Simulation summary

Calculations on CaMgFeH6 (F-43m) (+1.5% biaxial strain in the (110) plane) with DFT (PBE) yield an E_strain of 1.709 meV per atom and an average in-plane stress (tensile positive) of 2.017 GPa.
With MACE-MPA-0+D3(BJ) (machine-learned potential), we obtain for Yb₂SO (P4/mmm, no. 123) (biaxial ε∥ = -2%, (001) plane) a volume of 16.9 Å³ per atom.